Calculated properties

We ran PBE0-D3(BJ) on r2SCAN+rVV10 geometries on the reaction Si-H + H2S → Si-SH + H2 of one molecule with one Si-H bond in amorphous hydrogenated silicon with 10 at.% hydrogen content (simulated as H<sub>12</sub>Si<sub>108</sub>) (search over bonds of this kind, lowest result) (remark: barely checked against measurements; a learned potential made the glass; some cells of the glass have a lower form; probably about 0.2 eV too low, to judge by coupled cluster on molecules; a higher saddle may lie on the way; the gap nearly closes, so one determinant may be unreliable) and found that its reaction barrier measured from the free molecule and the empty glass is 0.66 eV.